DFT results

Na₄Bi₂O₅ in P1̄, No. 2; r²SCAN; average Bader charge of Na: 0.87 e; average Bader charge of Bi: 1.60 e; average Bader charge of O: -1.33 e
Li₄Ca₃Mn₂N₆ in C2/m, No. 12; r²SCAN; splitting between the top valence band and the next same-spin band: 0.00 eV
Na4Ca2SiP4 in Cc; r²SCAN; principal component of the electric field gradient at the silicon site: -0.98 ×10²¹ V/m²; asymmetry parameter η of the Si EFG tensor: 0.78
Rb5OIBr2 in Immm; r2SCAN+rVV10; occupation n_4p per Br atom: 5.7; centroid of the occupied Br 4p PDOS (E_VBM = 0): -3.89 eV
K2MgAu4S4 in Ibam; r²SCAN; absolute value of eQV_zz/h at the magnesium nucleus: 6.04 MHz; max. NQR freq. (Mg): 1.62 MHz; principal component of the electric field gradient at the sulfur site: -8.40 ×10²¹ V/m²; asymmetry parameter η of the S EFG tensor: 0.86; absolute value of eQV_zz/h at the sulfur nucleus: 14.1 MHz; max. NQR freq. (S): 7.87 MHz
VCrFe₁₄ in Cmmm, No. 65; r²SCAN; magnetic moment at the V site: -1.70 μB; magnetic moment at the Cr site: -2.53 μB
Rh₅CuZn₄ in P4/mmm, No. 123; r²SCAN; unscreened Drude plasma energy: 6.16 eV; minimum unscreened ħω_p over polarizations: 5.25 eV; position of the lowest plasmon resonance: 19.28 eV; Q_LSP (−ε′/ε″) at 633 nm: 0.20; total solar absorptance of an opaque surface: 33 %; visible light transmission (VLT) through a 10 nm film: 30 %
LiBaLaBr₆ in P3̄1c, No. 163; r2SCAN+rVV10 shifted to the HSE06 gap; long-wavelength index of refraction: 1.77; electronic contribution to the dielectric constant: 3.13; index of refraction n for 589 nm light: 1.80; zero-frequency electronic birefringence Δn(0): 0.017; birefringence value (Δn) at λ = 589 nm: 0.019; V-number: 34
VCr₂Mn in F4̄3m, No. 216; r²SCAN; minimum Cr–Cr interatomic distance: 2.57 angstrom; d_NN(V–Cr): 2.57 angstrom; d_NN(V–Mn): 2.57 angstrom
ordered In₀.₅Al₀.₅P in P4̄m2, No. 115; r²SCAN; occupation n_5s per In atom: 1.0; centroid of the occupied In 5s PDOS (E_VBM = 0): -5.90 eV; occupation n_5p per In atom: 1.7; occupation n_3p per Al atom: 1.7; occupation n_3p per P atom: 3.9; centroid of the occupied P 3p PDOS (E_VBM = 0): -2.57 eV
Cs₂NbOF₅ in I4mm, No. 107; r²SCAN; d_NN(Nb–O): 1.76 angstrom; d_NN(Nb–F): 1.95 angstrom; d_NN(Cs–F): 3.19 angstrom
Ba3(PO4)2 in R-3m; GW (G0W0 from r2SCAN); theoretical E_g^dir: 8.32 eV; quasiparticle renormalization factor Z at the VBM: 0.80; Z factor at the conduction band edge: 0.86; theoretical band-gap energy (incl. SOC): 8.27 eV; theoretical minimum direct band gap with spin-orbit coupling: 8.31 eV
RbSnBr₂Cl in I4/mcm, No. 140; r2SCAN+rVV10 shifted to the HSE06 gap; theoretical absorption onset relative to the band gap: 0.03 eV; E_onset (direct absorption, α = 10/μm): 2.35 eV; absorption coefficient at 589 nm from direct transitions: 7.3 per μm; ideal solar cell efficiency η (thickness L = 0.5 μm, direct absorption): 31.6 %
TbDyAg₂Te₄ in Cmm2, No. 35; r2SCAN+rVV10; VB1–VB2 splitting: 0.14 eV
TlFeI3 in Pnma; r2SCAN+U+rVV10; centroid of the occupied I 5p PDOS (E_VBM = 0): -1.86 eV
NaGdSiS4 in P21; r²SCAN; mean atoms-in-molecules (AIM) basin volume for Na: 10.3 Å³; mean atoms-in-molecules (AIM) basin volume for Gd: 16.7 Å³; mean atoms-in-molecules (AIM) basin volume for Si: 5.4 Å³; mean atoms-in-molecules (AIM) basin volume for S: 32.0 Å³